Crystal; Space group; Theory; Average volume of gold atoms by Bader partitioning [Å^3]; Average volume of carbon atoms by Bader partitioning [Å^3]; Average volume of nitrogen atoms by Bader partitioning [Å^3]; Average volume of hydrogen atoms by Bader partitioning [Å^3]
C6H7AuN4; P-1, no. 2; r2SCAN+rVV10; 29.7; 10.3; 17.0; 5.2